[rVV10] BiSb5Se6Te3 (space group P1), neutral Te vacancy (next to 1 Bi and 5 Sb), 30-atom cell, from the pure elements: defect formation energy = 1.37 eV
[GGA-PBEsol] BaRhPd2Ga4 (space group R-3m), neutral native barium interstitial, 32-atom supercell, elemental reference states: defect formation energy = 3.02 eV
[N12] ordered GaAs0.25Sb0.75 (space group P-4m2), neutral arsenic vacancy, 32-atom supercell, elemental reference states (remark: doubtful: it includes the strain energy of another functional's geometry): defect formation energy = 3.05 eV
[GGA-PBEsol] Cd3S2Se (space group Immm), neutral Cd vacancy (site 1 of 2), 30-atom cell, from the pure elements: defect formation energy = 2.22 eV
[rSCAN] SnSi5C4Ge2 (space group Pmm2), neutral Ge-on-Sn antisite, 48-atom cell, from the pure elements (remark: doubtful: it includes the strain energy of another functional's geometry): defect formation energy = -0.64 eV
[r²SCAN+D3(BJ)] Pt5PdGe2Si (space group Cm), neutral platinum on the germanium site, 27-atom supercell, elemental reference states (remark: doubtful: it includes the strain energy of another functional's geometry): defect formation energy = 1.92 eV
[r²SCAN-L] Fe3B7O13Cl (space group R3c), neutral boron vacancy (site 3 of 3), 48-atom supercell, elemental reference states (remark: doubtful: it includes the strain energy of another functional's geometry): defect formation energy = 5.44 eV
[HSE] ZrPdAg (space group P6_3/mmc), neutral palladium on the zirconium site, 36-atom supercell, elemental reference states (remark: doubtful: it includes the strain energy of another functional's geometry): defect formation energy = 0.87 eV
[r²SCAN+SOC] WPt6Zn (space group P4/mmm), neutral platinum on the zinc site, 32-atom supercell, elemental reference states: defect formation energy = 1.67 eV
[MS0] LaScGe2O7 (space group C2), neutral native oxygen interstitial, 33-atom supercell, elemental reference states (remark: doubtful: it includes the strain energy of another functional's geometry): defect formation energy = 1.15 eV
[HSE] CuCrGeS4 (space group C2/m), neutral germanium on the sulfur site (next to 1 Cr, 1 Cu and 2 Ge), 28-atom supercell, elemental reference states (remark: doubtful: it includes the strain energy of another functional's geometry): defect formation energy = 2.90 eV
[BEEF-vdW] MnPdO4 (space group P2_1/c), neutral palladium vacancy, 36-atom supercell, elemental reference states (remark: doubtful: it includes the strain energy of another functional's geometry): defect formation energy = 3.32 eV